Computed values

phonons at Γ and the response to a field (r2SCAN+rVV10) predicts that ordered Ga₀.₈₇₅Al₀.₁₂₅Sb (F4̄3m, #216) has a total (electronic + ionic) dielectric constant passed to AMSET of 15.6 and an effective polar optical phonon energy of 29 meV. phonons at Γ and the response to a field (r2SCAN) gives ZnMg₂O₃ (P3̄m1, #164) a total (electronic + ionic) dielectric constant passed to AMSET of 13.5 and an effective polar optical phonon energy of 76 meV. phonons at Γ and the response to a field (r2SCAN) gives ZnHg₂S₃ (Cmc2₁, #36) a total (electronic + ionic) dielectric constant passed to AMSET of 15.6 and an effective polar optical phonon energy of 25 meV. phonons at Γ and the response to a field (r2SCAN) gives MgAg₂SiSe₃S (Cm, #8) a total (electronic + ionic) dielectric constant passed to AMSET of 8.4 and an effective polar optical phonon energy of 31 meV.